With HSE06, we obtain for substitutional Mn in diamond-cubic Ge (space group Fd-3m) (at the measured lattice, charge -1, spin 2, about Cs symmetry, nucleus: Ge with 3 Ge at 2.43 to 2.44 Å and 1 Mn at 2.46 Å, 2.46 Å from the atom with the most spin) (remark: the isotropic part lacks core polarization) a ⁷³Ge principal hyperfine coupling constant of smallest magnitude of 2.81 MHz, an intermediate-magnitude principal value of the ⁷³Ge hyperfine tensor of 2.93 MHz and a largest-magnitude principal value of the ⁷³Ge hyperfine tensor of 3.94 MHz.